DFT results

[HSE06] monoclinic Bi₂LuYO₈ (space group C2, no. 5), 1:1 superlattice: mean nearest-neighbour (NN) distance of lutetium for a coordination number of 8 = 2.343 Å, mean nearest-neighbour (NN) distance of yttrium for a coordination number of 8 = 2.363 Å